{"formula": "ordered ZnS₀.₂Se₀.₄Te₀.₄", "sg": "Cm, No. 8", "case": "neutral Te self-interstitial, relative to the pure elements, supercell of 30 atoms", "xc": "LDA", "remark": "doubtful: it includes the strain energy of another functional's geometry", "formation enthalpy [eV]": 2.13}
{"formula": "CsCaBr₃", "sg": "Cmcm, No. 63", "case": "(100) slab, 4.3 Å thick film", "xc": "PBEsol", "ionization potential [eV]": 6.90}